Simulation summary

Task: estimate the r2SCAN+rVV10 result for the orthorhombic Bi₂Se₂S(100) surface (Pnma, no. 62).
Answer: semilocal electron affinity 4.26 eV and semilocal ionisation energy 5.51 eV

Q: What does r2SCAN give for hexagonal Lu₅Ge₃ (P6₃/mcm, no. 193)?
A: The shear modulus is 65 GPa and the Young's modulus is 154 GPa.

Task: estimate the r2SCAN+U result for triclinic W₂MnLi₂O₈ (P-1, no. 2).
Answer: calculated least direct gap 2.86 eV

Task: estimate the r2SCAN+rVV10 result for orthorhombic TiTe₅ (Cmcm, no. 63).
Answer: exfoliation energy without the dispersion term 4 meV/Å²

Task: estimate the r2SCAN+U (on a learned potential's structures, which DFT didn't relax again where its forces were small, with any size correction from that potential's own relaxations) result for V6O11 (P-1) (ion: H, by: interstitial, charge: 0, directions: 1).
Answer: migration barrier for interstitial H in a neutral cell along the easiest path 1.165 eV

Q: What does r2SCAN+rVV10 give for triclinic Cd₃Pd(H₂PO₃)₈·4H₂O (P1, no. 1)?
A: The shear modulus is 18 GPa and the Young's modulus is 46 GPa.

Task: estimate the r2SCAN result for rhombohedral Sn₂O₃ (R-3, no. 148).
Answer: density-of-states mass of the electrons 4.51 mₑ, density-of-states mass of the holes 0.83 mₑ, electrons' least distance to the next band, among the states near their edge 0.62 eV, electron mass in the lightest direction 0.90 mₑ, electron mass in the heaviest direction 1.54 mₑ and distance from the electrons' edge to the other spin's 0.00 eV

Q: What does r2SCAN give for orthorhombic AlFeSi₂ (Cmcm, no. 63)?
A: The volume is 13 Å³/atom.